Computed values

r2SCAN+rVV10 shifted to the HSE06 gap run on CaPTe3 in P21/c finished: refractive index at 589 nm (at 8° from a) = 3.90, refractive index at 589 nm (along b) = 3.96, refractive index at 589 nm (nearly perpendicular to the ab plane) = 4.59